DFT results

a shorted capacitor of polar (Pca21) HfO2 (001) between C-ended TaC(111) electrodes, 8 cation planes thick, rock-salt TaC strained to fit the film, single domain, polarization counted from cubic fluorite | PBEsol on r2SCAN+rVV10 geometries (remark: not checked against measurements; an electrode reconstructed; an interface reacted) | internal electric field along the film normal (positive along the polarization) 2.4 MV/cm
amorphous SiO₂ surface at a coverage of 4.1 OH per nm², surface O atom (bonded to H and Si, and to B of the adsorbate; donating an H bond to O; 0.2 Å below the adsorbate-free surface's top heavy atom) beside intact adsorbed BF3, coverage 0.69 per nm² | PBEsol ΔSCF on r2SCAN+rVV10 geometries (remark: its lab check passed, but had no case like this; one small patch, and a learned potential made the glass; the surface is metastable, as it has a lower form; at best metastable, as a reacted form is lower) | O 1s binding energy (referenced to the vacuum level of the adsorbate-free surface, calibrated to one measured line) 539.76 eV | EB(O 1s) − EB(substrate O 1s) 1.60 eV
wz-Al₀.₇₅Sc₀.₂₅N with a cation-site Y concentration of 8.33%, (0001) film at +2% biaxial strain, one quasi-random Al32Sc12Y4N48 cell, uniform polarization reversal through the layered hexagonal structure | r2SCAN+rVV10 (remark: this method missed its lab check; real films switch at far lower fields) | forward intrinsic coercive field (maximum-slope estimate from the switching path) 17.7 MV/cm | intrinsic coercive field from max. dE/dP along the path, backward switching 16.3 MV/cm
gas-phase negative ion formation via e⁻ + WOCl₄(AsH₃) → WCl₄(AsH₃)⁻ + O | ωB97M-V//ωB97X-D3(BJ) (remark: not checked against measurements) | thermodynamic energy threshold E_thr at 0 K 3.26 eV
aqueous conversion of [Ni(NO3)(OH)(H2O)4] (octahedral, triplet, ligand bound by 1 O) to [Ni(NO3)(OH)(H2O)3] (square pyramidal, triplet, ligand bound by 1 O), balanced by liquid water; ligand, in any protonation state: nitrate | LC-ωPBE-D3(BJ)/SMD//B3LYP-D4 with no outer waters (remark: not checked against measurements) | ΔG° at 25 °C 7.6 kJ/mol
added copper atom in amorphous SiOₓ at x = 1.75, charge +1, mean over cells | DD-PBE0 on r2SCAN geometries (remark: not checked against measurements; the glass is a bond-switching model) | Em (10 Å, from lowest-energy site) 0.75 eV
the reaction CHCHCHCHCHC* → CHCHCHCHC* + CH* on Al-terminated γ-TiAl(110) | rev-vdW-DF2 (remark: not checked against measurements) | reaction energy with each species adsorbed separately -0.81 eV
gaseous GaMe(NMe2)2⁺, doublet, cation of: bis(dimethylamido)(methyl)gallium | ωB97X-D3(BJ) | algebraically smallest sum of Hirshfeld atomic spin populations over one NMe2 ligand 0.02 | highest sum of Hirshfeld atomic spin populations over one dimethylamido ligand 0.95
amorphous InGaZnO4 with 6.9 OH per nm², reaction MoO2Cl2 → MoO2Cl* + Cl* at a full inhibitor layer of (dimethylamino)trimethylsilane (bound by SiMe3(NMe2) + H* → SiC3H9* + C2H7N; 3.4 per nm²), less one molecule per cell,, 1.16 nm² cell | ωB97M-V//r2SCAN+rVV10 (remark: not checked against measurements; one patch of a glass that a learned potential made; the slab has a lower form) | ΔE_rxn (separated reactants → adsorbed products) -1.95 eV
alpha-Al₂O₃ [R3̄c], substitutional phosphorus impurity at the aluminum site, charge -3, spin 1/2, about C1 symmetry, nucleus: P with 2 O at 1.87 to 1.94 Å, part of the defect and with the most spin | PBEsol on HSE06 geometries (remark: this charge is never the stable one; the isotropic part lacks core polarization; in a test radical the isotropic part was over 25% off the all-electron value) | isotropic hfcc a(³¹P) 95.0 MHz | ³¹P anisotropic hyperfine coupling constant b (A∥ = a + 2b) 243 MHz
outward B diffusion at Pt(111), 2.1 B atoms/nm², from its most stable site up to 2.15 Å deep to that on the surface | BEEF-vdW on rescaled rev-vdW-DF2 geometries (remark: not checked against measurements) | overall activation energy (no ZPE) 0.62 eV
P21/c Hf₀.₅Zr₀.₅O₂ with 6.25% of the cations replaced by Gd, charge-balanced by O vacancies at 1.56% site concentration, clamped to the polar phase's (001) plane at +3% biaxial strain, in its own lowest orientation, one quasi-random Hf15Zr15Gd2O63 cell | r2SCAN+rVV10 (remark: not checked against measurements) | shortest edge length of the pseudo-cubic unit cell 5.128 Å | pseudocubic lattice parameter bpc, with apc ≤ bpc ≤ cpc 5.210 Å | longest pseudocubic lattice parameter 5.427 Å
4H-SiC [P6₃mc], silicon-vacancy-assisted migration of silicon-site selenium, path: the lowest for long-range travel within one plane, charge +1 | DFT-r2SCAN (remark: a rival form or path lies close; not checked against measurements) | migration volume (positive if pressure raises the barrier) 10.1 Å^3
Ru(0001) slab with an ordered (2×2) overlayer of O adatoms in threefold hcp positions (¼ monolayer), Ru atom (bonded to 10 C) of intact adsorbed Ru(EtCp)2, coverage 0.99 per nm² | r2SCAN ΔSCF on r2SCAN+rVV10 geometries (remark: its lab check passed, but had no case like this; less sure for a transition metal in a compound) | Ru 3d5/2 BE (vs. EF, one-point calibration to experiment) 280.14 eV | EB(Ru 3d5/2) − EB(substrate Ru 3d5/2) 0.14 eV | initial-state contribution to the substrate-referenced ruthenium 3d5/2 binding-energy shift -1.25 eV | final-state component of the Ru 3d5/2 CLS (referenced to the substrate line) 1.39 eV
amorphous In-Zn oxide (In:Zn = 1:1), Zn atom (neighbours O at 1.92, 1.97, 2.00 and 2.12 Å; H at 1.76 Å; nearest metal Zn at 2.88 Å; 1.76 Å from the defect) at interstitial H (charge 0; as H on metal; nearest metals Zn at 1.8 Å, Zn at 1.8 Å, In at 3.6 Å, In at 3.6 Å and Zn at 3.6 Å) | LAK on r2SCAN geometries (remark: a learned potential made the glass; the isotropic part lacks core polarization; this form is never the stable one in HSE06) | isotropic value of the ⁶⁷Zn hyperfine A tensor -61.7 MHz | ⁶⁷Zn hyperfine coupling Axx (smallest-magnitude principal value) -51.3 MHz | ⁶⁷Zn hyperfine tensor eigenvalue of second-largest magnitude -52.3 MHz | ⁶⁷Zn hyperfine principal value (largest in magnitude) -81.5 MHz
gaseous SnF2Cl2⁻, doublet, anion of: dichlorodifluorotin | ωB97X-D3(BJ) | Sn–F distance (center to ligand) 1.950 Å | Sn–Cl distance (center to ligand) 2.490 Å | θ(Cl–Sn–Cl) 156 deg | θ(Cl–Sn–F) 98 deg | θ(F–Sn–F) 98 deg
NiAl [Pm3̄m], free-standing (100) nanofilm (thickness 1.29 nm), 9 atomic layers, both faces Al-terminated | RPBE on rescaled r2SCAN geometries | g(EF), electronic density of states per atom at the Fermi level 0.532 states/(eV atom)
gas-phase reaction [Hf(SMe)4]2 → 2 Hf(SMe)4 | ωB97M-V//PBE0-D3(BJ) (remark: not checked against measurements) | reaction enthalpy for dissociation at 298 K 178.8 kJ/mol | Gibbs free energy of reaction at 298 K and 1 bar 106 kJ/mol | Gibbs free energy of reaction at 500 K and 1 bar 62 kJ/mol | Gibbs free energy of reaction at 700 K and 1 bar 21 kJ/mol
ZrO₂ in the monoclinic P21/c structure with 1.56% O-site vacancies, uncompensated, clamped to the polar phase's (111) plane at +2% biaxial strain, in its own lowest orientation, Zr32O63 cell | r2SCAN+rVV10 | Zr effective coordination number 6.6 | average bond distance of Zr to its bonded neighbors 2.140 Å | O effective coordination number 3.4 | average bond distance of O to its bonded neighbors 2.137 Å
interstitial H near the interface of Al2O3 on Al0.25Ga0.75N(0001), 3.8 Å into the amorphous Al2O3 from interface 1, the Ga face, (0001), of Al0.25Ga0.75N against Al2O3, bonded to 1 O at charge +1, bonded to 2 Al at charge -1 | DFT-HSE06 (remark: one site in one model; its depth differs with its charge; this method missed its lab check) | trap energy ET − EV for the +1/-1 transition, with respect to the Al₀.₂₅Ga₀.₇₅N valence band 3.02 eV | EC − Et (+1/-1, Al₀.₂₅Ga₀.₇₅N) 0.69 eV | thermodynamic transition level ε(+1/-1) relative to the valence band maximum of amorphous Al₂O₃ 3.55 eV | energy from the +1/-1 transition level up to the amorphous Al₂O₃ CBM 1.89 eV
CH₃NH* on Si-terminated C54-TiSi₂(111) | rev-vdW-DF2 | shortest N-Si distance (adsorbate N, surface Si) 1.80 Å | shortest N-Ti distance (adsorbate N, surface Ti) 2.31 Å | adsorbate C–H bond length 1.10 Å | adsorbate C–N bond length 1.48 Å | adsorbate N–H bond length 1.02 Å
monoclinic HfO2 [P21/c], interstitial Au, charge 0, spin 1/2, about C1 symmetry, nucleus: Hf with 7 O at 2.03 to 2.29 Å, 4.39 Å from the atom with the most spin | DFT-HSE06 (remark: hardly checked against measurements for such a metal; this charge is never the stable one; the isotropic part lacks core polarization) | ¹⁷⁷Hf A-tensor eigenvalue of smallest magnitude 27.0 MHz | ¹⁷⁷Hf principal hyperfine coupling constant (middle by magnitude) 27.6 MHz | ¹⁷⁷Hf principal hyperfine coupling constant (largest in magnitude) 31.8 MHz
gas-phase fragmentation of the BBr anion to Br⁻ and neutral B | ωB97M-V//ωB97X-D3(BJ) (remark: not checked against measurements) | dissociation energy (T = 0 K) 1.28 eV
uncovered Si(100)-p(2×2) with buckled surface dimers, reaction MgCp2 → Mg(C5H5)* + C5H5* (dissociative adsorption), 1.18 nm² cell | RPBE//r2SCAN+rVV10 (remark: not checked against measurements) | E_ads before reaction (negative = bound) 0.08 eV | reaction energy relative to the separated reactants -0.27 eV | E(product, best site found) − E(separated reactants) -0.69 eV